Calculated properties

Formula; Space group; System; Theory; Remark; Result
layered hexagonal (held flat) GaN with Mg on 8.33% of the cation sites and Ti on 8.33% of the cation sites; -; clamped to the wurtzite phase's (0001) plane at -2% biaxial strain, one quasi-random Ga40Mg4Ti4N48 cell; HSE06 on r²SCAN+rVV10 geometries; this method missed its lab check; calculated band gap (counting any defect levels) 3.18 eV
amorphous gallium zinc oxide with an atomic Ga:Zn ratio of 2:1; -; "O atom (bonded to 2 Ga and 1 Zn; 3.56 Å from the defect) at interstitial H (charge -1; as a hydroxyl; nearest metals Ga at 2.4 Å, Zn at 2.5 Å, Zn at 3.1 Å, Ga at 3.1 Å and Zn at 3.2 Å)"; r2SCAN; "not checked against measurements; a learned potential made the glass; it may ionize in a larger cell; metals trap two of the electrons; without the cell's charged background, about 0.2 eV higher per unit of positive charge; with the core hole its sign may differ"; "initial-state O 1s binding energy relative to the average for oxygen in the defect-free film -0.22 eV; initial-state O 1s core-level shift (CLS) from the same atom's binding energy in the pristine structure -0.07 eV"
ZrSiO4; I41/amd; N on O's site next to N on O's site, charge +1, spin 1/2, about C1 symmetry, nucleus: Si with 3 O at 1.60 to 1.61 Å and 1 N at 1.78 Å, 1.78 Å from the atom with the most spin; HSE06; "a lower, rearranged state exists; the isotropic part lacks core polarization"; "eigenvalue of A(²⁹Si) closest to zero 19.8 MHz; ²⁹Si A-tensor principal component of second-largest magnitude 21.5 MHz; ²⁹Si A-tensor eigenvalue of greatest magnitude 21.8 MHz"
a free-standing (011) film of 8 cation layers cut from monoclinic (P21/c) HfO2; -; with 1 × (3 O replaced by 2 N) on each face per 37 Å² cell; one-shot HSE06 on r²SCAN+rVV10 orbitals and geometries; not checked against measurements; IP − IP_bare (each from the bulk valence band edge and averaged over both faces) -1.02 eV
antiparallel bilayer of GaSe-type AlS on PtS2 midway between AbC AccA and AbC BaaB stacking; -; site order bottom to top, uppercase = anion, coherently strained layers; HSE06-D3(BJ) on r²SCAN+rVV10 geometries; "not checked against measurements; sensitive to the layer spacing, which this method didn't relax"; energy relative to AbC AccA stacking 24.96 meV per unit cell
the gas-phase protolysis Sn(CH3)3(NH2) + NH3 → Sn(CH3)2(NH2)2 + CH4; -; -; PW6B95-D3(BJ)//ωB97X-D3(BJ); -; H(products) − H(reactants) at 298 K -26.4 kJ/mol
tetragonal GeO2; -; interstitial gold (Au_i), most stable configuration on the diffusion path; r2SCAN; not checked against measurements; "minimum principal component of the elastic dipole tensor, charge state +3, Fermi level at the valence band maximum (positive for expansion) 32.6 eV; middle of the three eigenvalues of the elastic dipole P, charge state q = +3, Fermi level pinned at the VBM, P > 0 for expansion 43.2 eV; most positive principal value of the elastic dipole tensor for charge state +3, Fermi level pinned at the VBM (positive for an expansive defect) 46.6 eV"
single interstitial Na atom in a-Mo2C; -; starting positions at the largest voids, after relaxation, mean over sites; PBEsol on r²SCAN geometries; "not checked against measurements; a learned potential made the glass"; E_sol vs. bulk Na 3.01 eV
gaseous SF3; -; name: sulfur trifluoride; binary-encounter-Bethe (BEB) theory on G0W0 levels//ωB97X-D3(BJ); this method missed its lab check; σ_max (total electron-impact ionization) 6.53 Å²
β-Si3N4; P63/m; B on Si's site next to Si on N's site, on the N site with 3 Si neighbours at a mean 1.73 Å, net spin 1 μB at charge -1 and 0 μB at charge -2, in a metastable form at charge -2; HISS; "one charge is never the lowest (negative U); the same atoms are lower as another defect; such values missed their lab check"; emission bandwidth at 0 K for hole capture by a center of charge -2 0.60 eV
SiO2 layer on Si0.75Ge0.25(001) strained to match silicon in-plane; -; Si dangling bond (backed by two Si and one Ge, a model of the Pb1 centre) near the interface, 1.0 Å into the Si0.75Ge0.25 from interface 1, total charge 0, reaction: Si• + H2S → Si-SH + H; LC-ωPBE; "one path at one site in one model; the bonds that change differ from those named; an end point may not be fully relaxed; not checked against measurements"; "energy of the initial state with respect to the neutral dangling bond plus free H2S 0.32 eV; saddle-point energy relative to the neutral dangling bond and H2S at infinite separation 2.03 eV; formation energy of the final state from the neutral dangling bond and gas-phase H2S 1.78 eV"
C; Fd-3m; Au on C's site, net spin 2 μB at charge -1 and 1 μB at charge -2; HISS; such values missed their lab check; "FWHM at 0 K of the luminescence from electron capture by a centre of charge -1 0.16 eV; emission bandwidth at 0 K for hole capture by a center of charge -2 0.17 eV"
substitutional Sn on the Ti site 1.0 Å below the Si-terminated C49-TiSi2(021) surface; -; axes a < c < b, Sn shifts off its nominal site; r²SCAN+rVV10 on rescaled rev-vdW-DF2 geometries; "the same calculation in rev-vdW-DF2 missed its lab check on pure metals; the real surface would probably be partly covered by its own adatoms; metastable, as the impurity lies lower away from the site"; ΔE_sub for host + α-Sn(s) → Sn-substituted host + Ti(s) 2.45 eV
Ga1 N1; -; complex formed by a manganese dopant on a gallium site and interstitial beryllium (Mn_Ga–Be_i), charge +2, Cs symmetry, local vibrational mode: the 5th highest of 7, in a phonon gap; r2SCAN; -; "mode KE fraction on one Ga at 2.27 Å from defect Be (lower of 2 values) 0.03; inclination to the c axis of the motion of the beryllium atom in the defect 4 deg"
Zr; P6_3/mmc; chromium diffusing interstitially; RPBE on r²SCAN geometries; -; local magnetic moment on Cr in the most stable configuration 0 Bohr magnetons
cassiterite (SnO2); -; indium dopant on a tin site (InSn), charge state 0, total spin 1/2, point group approx. Cs; DD-PBE0 on HSE06 geometries; -; "integrated spin density summed over all In sites 0.00 electrons; integrated spin density summed over all O sites 1.02 electrons; integrated spin density summed over all Sn sites -0.01 electrons"
amorphous In-Ga oxide (In:Ga = 2:1); -; O atom (neighbours Ga at 1.80 Å (which has 4 O), In at 2.07 Å (5 O), In at 2.32 Å (5 O)), defect-free, quenched sample 3, 1 eV broadening, energy scale calibrated to ZnO's measured peak; LAK with a full core hole on r²SCAN geometries; "not checked against measurements; a learned potential made the glass"; "O K-edge σ_abs at peak 1 of 4 0.78 Mb; maximum cross-section σ_max of O K-edge absorption peak 2 of 4 0.75 Mb; O K-edge absorption cross section at the 3rd of 4 peaks 0.80 Mb; absolute height of the 4th of 4 oxygen K-edge XAS peaks 0.44 Mb"
diffusion of the interstitial C along the coincidence interface of RuAl(110) with O-terminated α-quartz SiO2(0001); -; 10:6 coincidence cell, rotation angle 0°, SiO2 strained by 1.1% and -1%; PBEsol; "the same calculation in r2SCAN missed its lab check; an idealized interface; some host atoms leave their sites in the lowest form; not relaxed in its magnetic state; the interface was relaxed in a higher electronic state"; E_segr vs the same defect in bulk RuAl (<0 = bound) -0.56 eV
SiH2Cl adsorbed on Si-terminated MnP-type RhSi(011) (axes b < a < c) precovered with 12.6 Si per nm²; -; 1.58 nm² cell; rev-vdW-DF2; the search may have missed a lower arrangement of the layer; "net Bader charge of the adsorbate -0.04 e; work function change upon adsorption, ΔΦ 0.02 eV; highest harmonic wavenumber of the adsorbate 2155 cm-1"
amorphous gallium zinc oxide with an atomic Ga:Zn ratio of 1:1; -; "Zn atom (bonded to 4 O; 3.67 Å from the defect) at interstitial H (charge -1; as H on metal; nearest metals Zn at 1.7 Å, Zn at 1.7 Å, Zn at 3.2 Å, Ga at 3.3 Å and Ga at 3.3 Å)"; r2SCAN; "such values missed their lab check; a learned potential made the glass; usually not the lowest form at this charge; the sign means little, as η is near 1"; "⁶⁷Zn quadrupolar coupling constant C_Q 18.3 MHz; ηQ 0.97"
cristobalite-like GeSe2; I-42d; palladium dopant on a germanium site (PdGe); DD-RSH-CAM; -; "shortest Pd–Se bond length, q = +3 2.40 Å; displacement of Pd from the lattice site in charge state +3 1.75 Å; shortest Pd–Se bond length, q = +2 2.42 Å; displacement of Pd from the lattice site in charge state +2 1.67 Å; shortest Pd–Se bond length, q = 0 2.38 Å; displacement of Pd from the lattice site in charge state 0 0.55 Å"
3C-SiC; F-43m; cobalt dopant on a silicon site (CoSi), 3C polytype, charge -2, spin 3/2, about Td symmetry, nucleus: Co with 4 C at 2.02 Å, part of the defect and with the most spin; r²SCAN on HSE06 geometries; "transition-metal guests' couplings missed their lab check; the orbital term is left out, and may be large; in a test radical the isotropic part was over 25% off the all-electron value"; "⁵⁹Co isotropic hyperfine parameter a -55.4 MHz; anisotropic ⁵⁹Co hyperfine parameter b (A∥ = a + 2b) 0.00 MHz"
amorphous In-Ga-Zn-O (In:Ga:Zn = 3:1:1); -; "Zn atom (with a share of the trapped electrons; neighbours O at 1.96, 1.97 and 2.18 Å; nearest metal Zn at 2.51 Å; 1.55 Å from the defect) at an O vacancy with one H 2.1 Å away (charge -1; as H on metal; the missing O was bonded to 1 In and 3 Zn; the metals nearest to the vacant site are Zn at 1.6 Å, Zn at 1.9 Å, In at 2.0 Å, Zn at 2.7 Å and Zn at 3.3 Å)"; LAK on r²SCAN geometries; "such values missed their lab check; a learned potential made the glass; it may ionize in a larger cell; metals trap two of the electrons, and in HSE06 such forms are almost never as stable as charge +1"; "⁶⁷Zn quadrupolar coupling constant C_Q 20.2 MHz; ηQ 0.16"
amorphous phase of Hf2Si2O5N2; -; reaction Si-O + NH3 → Si-NH2 + H-O of one molecule with one Si-O bond, at one 1.61 Å bond picked for a low product, with the attacked Si bonded to 3 O and 1 N, and the leaving O to 1 Si and 1 Hf at an angle of 97° to the bond; PBE0-D3(BJ) on r²SCAN+rVV10 geometries; a learned potential made the glass; "calculated zone-centre energy gap of the cell prior to the molecule's arrival 5.32 eV; calculated Γ-point electronic gap of the cell in the initial state (molecule in place, not yet reacted) 5.32 eV; calculated band gap Eg of the simulation cell (Γ point, product) 5.19 eV"
slab model of the monoclinic Hf0.5Zr0.5O2 (-111) surface (P21/c, free-standing, 6 cation layers); -; Hf and Zr in alternate planes, with 2 H2O taken up on each face, doped with 1 Si for Hf per 44 Å² cell, dopants in the middle layers; one-shot HSE06 on r²SCAN+rVV10 orbitals and geometries; "not checked against measurements; sensitive to the arrangement of H; the k-mesh can miss a band edge"; "ionization potential, face with the higher vacuum level before doping 6.90 eV; IE at the face with the lower vacuum level in the undoped film 7.34 eV; χ, face with the higher vacuum level pre-doping 1.63 eV; χ, face with the lower vacuum level pre-doping 2.08 eV; calculated band gap (counting any surface states) 5.26 eV"
OsSi; Pm-3m; free-standing 1.52 nm diameter [100] nanowire, 42 atoms per repeat, as Os21Si21; RPBE on rescaled r²SCAN geometries; not checked against measurements; "energy ΔE above the bulk crystalline phase (T = 0 K) 0.467 eV per atom; surface excess energy based on nominal area at 0 K 2.19 J/m²"
N2H4* on Ru(0001) bearing 3.1 pre-adsorbed N,N′-dimethylacetamidinate (Me-amd) ligands per nm²; -; 1.59 nm² cell, Me-amd: N,N'-dimethylacetamidinate; rev-vdW-DF2; -; "net Bader charge of the adsorbate 0.08 e; work function change upon adsorption, ΔΦ -0.03 eV; highest harmonic wavenumber of the adsorbate 3419 cm-1"
second intermediate in the aqueous cleavage of the Si-O bond of Si(OSiH3)(OH)F-OSiH3 (a cluster model of SiO2) by HF with HCl; -; "3 further explicit waters, etchant at 1 mol/L, its parts already together, associative path; at this point: adduct"; ωB97M-V/SMD//B3LYP-D4; -; "Si(central)–O(leaving) Wiberg index 0.41; intrinsic atomic orbital partial charge on the central silicon atom 1.99 e; IAO-derived partial atomic charge on the O being displaced -0.85 e"
amorphous In-Ga-Zn-O (In:Ga:Zn = 2:1:1); -; "O atom (bonded to 2 In, 1 Ga and 1 Zn; 2.78 Å from the defect) at an O vacancy with one H 2.3 Å away (charge -1; as H on metal; the missing O was bonded to 1 In and 2 Ga; the metals nearest to the vacant site are Ga at 1.7 Å, In at 1.7 Å, Ga at 2.2 Å, Zn at 3.2 Å and In at 3.2 Å)"; r2SCAN; "such values missed their lab check; a learned potential made the glass; it may ionize in a larger cell; metals trap two of the electrons, and in HSE06 such forms are almost never as stable as charge +1"; "¹⁷O quadrupolar coupling constant C_Q -2.38 MHz; ηQ 0.32"
the reaction Ni(dmap)2* → Ni(CH3N(CH3)CH2C(CH3)O)(dmap)* + H* on Al/Ni-terminated NiAl(110) precovered with 4.9 Al(CH3) per nm²; -; 1.64 nm² cell, dmap: 1-dimethylamino-2-propoxide; rev-vdW-DF2; "this method puts whole depositions too far uphill; the layer rearranges into a higher form than its reference, and a lower one may exist; an adsorbed state may be short-lived; close to its periodic image, so may depend on the cell's size"; reaction energy relative to isolated adsorbed species, without coadsorbate interactions 0.40 eV
Sb-site-doped GaSb (F-43m) with 5.5×10²⁰ Si atoms per cm³ (3.12% of that sublattice); -; ordered neutral dopants, r2SCAN+rVV10 lattice parameters of the pristine host, spin-orbit coupling neglected; r2SCAN; the same calculation in HSE06 missed its lab check; "shift of the absorption edge to higher energy 0.484 eV; m*_opt (holes) 0.323 mₑ; ħω_p 1.53 eV"
ordered Hf0.5Zr0.5O2; Pc; complex formed by a lanthanum dopant on a zirconium site and an yttrium dopant on a zirconium site (LaZr–YZr), polar orthorhombic phase, Hf and Zr in alternate (001) planes, charge 0, atom: O with 1 O at 1.50 Å, 1 Hf at 2.13 Å, 1 Y at 2.16 Å and 1 La at 2.96 Å, 2.2 Å from the defect; HSE06 ΔSCF on r²SCAN geometries; such values missed their lab check; "ΔEB(O 1s) relative to the same site in the perfect lattice 2.97 eV; O 1s BE shift referenced to the mean over O sites in the pristine host 2.73 eV"